An O atom (bonded to 1 In and 3 Zn; 3.42 Å from the defect) at an O vacancy with one H 3.4 Å away (charge -1; as H on metal; the missing O was bonded to 4 Zn; the metals nearest to the vacant site are In at 1.8 Å, Zn at 1.9 Å, Zn at 1.9 Å, Zn at 2.7 Å and Zn at 3.1 Å) in amorphous indium-zinc oxide (1:3 In:Zn) was studied in DFT-r2SCAN (remark: such values missed their lab check; a learned potential made the glass; it may ionize in a larger cell; metals trap two of the electrons, and in HSE06 such forms are almost never as stable as charge +1), where its quadrupole coupling C_Q of ¹⁷O equals -1.97 MHz and its field-gradient asymmetry η equals 0.23. Within CCSD(T)//ωB97X-D3(BJ), the gas-phase ion-pair formation e⁻ + SbMe2(NEtMe) → SbMe2⁻ + NEtMe⁺ (rearranged) + e⁻ (remark: not checked against measurements) is found to have a thermochemical threshold energy at 0 K of 6.60 eV. The complex formed by In-site Zn and a missing In atom (Zn(In)–v(In)) in bixbyite indium sesquioxide (first In site 6-coordinate by O, mean 2.18 Å, second In site 6-coordinate by O, mean 2.19 Å, spin-only moments 3 μB (charge +1) and 2 μB (charge 0)) was studied in DD-r2SCAN (remark: the same atoms are lower as another defect; the spin is unsure), where its transition level above valence band (+1/0) equals 1.34 eV and its transition level below conduction band (+1/0) equals 2.18 eV. Within DFT-r2SCAN, an In atom (with a share of the trapped electrons; neighbours O at 2.11, 2.15, 2.15 and 2.17 Å; nearest metal In at 2.99 Å; 1.99 Å from the defect) at an O vacancy holding one H (charge -1; as H on metal; the missing O was bonded to 4 In; nearest metals In at 2.0 Å, In at 2.0 Å, In at 2.5 Å, In at 2.5 Å and Zn at 3.4 Å) in amorphous oxide with a metal composition of In:Ga:Zn = 10:1:1 (remark: such values missed their lab check, which had only other elements; a learned potential made the glass; it may ionize in a larger cell; metals trap two of the electrons, and in HSE06 such forms are almost never as stable as charge +1) is found to have a quadrupole coupling C_Q of ¹¹⁵In of -179 MHz and a field-gradient asymmetry η of 0.69. Within RPBE, W diffusion along the Σ7 (321)[-111] symmetric tilt grain boundary in fcc Ir (remark: the same calculation in r2SCAN missed its lab check) is found to have a migration barrier of the pair of substitutional W and a vacancy on Ir sites (along [-111]) of 1.50 eV and a migration barrier of the pair of substitutional W and a vacancy on Ir sites (along [1-45]) of 1.50 eV. F on O's site next to N on O's site in ZrSiO4 (I41/amd) (charge +1, spin 1/2, about Cs symmetry, nucleus: Zr with 6 O at 2.05 to 2.25 Å, 1 N at 2.30 Å and 1 F at 2.34 Å, 2.3 Å from the atom with the most spin) was studied in r2SCAN on HSE06 geometries, where its quadrupole coupling eQVzz/h of ⁹¹Zr equals -43.7 MHz and its net spin on the atom (in its Voronoi cell) equals -0.015 electrons. HfO2:Sr,Mo (6.25 and 6.25 cat%, respectively) in the monoclinic P21/c phase (cell and ions relaxed to zero stress, single Hf28Sr2Mo2O64 SQS cell) was studied in DFT-PBEsol, where its mean static permittivity (at fixed strain) equals 21.0, its lowest principal static permittivity (at fixed strain) equals 17.0, its middle principal static permittivity (at fixed strain) equals 22.2 and its highest principal static permittivity (at fixed strain) equals 23.9. Within r2SCAN on r2SCAN+rVV10 geometries, a C atom (bonded to 4 Cl) of intact adsorbed CCl4 on adsorbate-free Cu(111) (at a coverage of 1.14/nm²) (remark: at best metastable, as a reacted form is lower) is found to have a Bader charge of C (ground state) of 0.49 e, a Bader charge of C (with the core hole, counting its charge) of -0.19 e and an adsorbate's gain of Bader electrons with the core hole (which overstates the charge transfer) of 1.20. Within HSE06//r2SCAN+rVV10, GaN (10-10) slab with every top Ga bonded to one OH and every top N to one H, after swapping 1.0 OH/nm² for F (0.99 nm^2 surface supercell) is found to have a shift of the vacuum level from the unmodified surface (against the potential deep in the slab) of 0.23 eV. The reaction N-AlH2(NMe3)* + NH3 → N-AlH(NH2)(NMe3)* + H2 (co-reactant's ligand exchange; following N-H* + AlH3(NMe3) → N-AlH2(NMe3)* + H2; the grafted Al is bonded to one N and two NH2 of the surface) on (10-10)-oriented AlN functionalized with a single NH2 at every surface Al site and a single H at every surface N site (slab area 0.93 nm² per cell) was studied in r2SCAN+rVV10 (remark: other bonds change too), where its zero-point correction to the reaction energy (from the separated reactants to the separated products) equals -0.16 eV. Within TASK, a Ga vacancy with added 3 H near the interface of Al2O3 on As-terminated In0.5Ga0.5As(001) (5.4 Å inside the In0.5Ga0.5As from interface 1, where its top As-terminated (001) surface meets Al2O3) (remark: one site in one model; shallow levels aren't counted) is found to have a stable charge across the gap of In0.5Ga0.5As of 0.00 e. Mg on C's site next to a vacancy of C in C (Fd-3m) (charge -1, spin 3/2, about C2h symmetry, nucleus: Mg with 6 C at 2.06 to 2.09 Å, part of the defect, 2.08 Å from the atom with the most spin) was studied in DFT-HSE06 (remark: the ground state is unsure; the isotropic part lacks core polarization), where its isotropic ²⁵Mg hyperfine coupling a equals 9.71 MHz and its axial ²⁵Mg hyperfine coupling b (A∥ = a + 2b) equals -1.94 MHz. *CH3C(CH3)OH → *CH3C(CH3)O + *H over Pt(111) was studied in rev-vdW-DF2 (remark: this method missed its lab check), where its activation barrier from the adsorbed reactant equals 0.74 eV. Within DFT-r2SCAN, antipolar orthorhombic (Pbca) HfO2 with Al on 12.5% of the cation sites and Mo on 6.25% of the cation sites (stress-free, one quasi-random Hf26Al4Mo2O64 cell) (remark: not checked against measurements) is found to have an energy relative to the polar Pca21 phase of 35.2 meV per formula unit. the reaction RhF6* → RhF5* + F* on Si-terminated MnP-type RhSi(011) (axes b < a < c) precovered with 12.6 H per nm² (1.58 nm² cell) was studied in harmonic transition-state theory on r2SCAN+rVV10//rev-vdW-DF2 (remark: the same calculation in rev-vdW-DF2 missed its lab check on clean surfaces' barriers; any barrier to entering the layer is left out; may be too fast, as any rise to the separated fragments isn't counted), where its log10 of the reaction probability per collision from the gas (300 °C, if the layer doesn't block it) equals 0.0. An O atom (bonded to 3 Ga; 2.94 Å from the defect) at an O vacancy (charge +2; the missing O was bonded to 3 Ga; nearest metals Ga at 2.2 Å, Ga at 2.6 Å, Ga at 2.6 Å, Ga at 3.1 Å and Ga at 3.2 Å) in amorphous indium-gallium oxide (1:2 In:Ga) was studied in DFT-r2SCAN (remark: such values missed their lab check; a learned potential made the glass; includes a lasting rearrangement of the glass), where its quadrupole coupling C_Q of ¹⁷O equals 5.31 MHz and its field-gradient asymmetry η equals 0.26.